Simulation summary

When Ti9In2N8 (space group P-3m1) is calculated with r2SCAN, the density is 6.03 g/cm^3, the cohesive energy per atom is 6.16 eV/atom and the electronic density of states at the Fermi level N(EF) is 0.444 per eV per atom.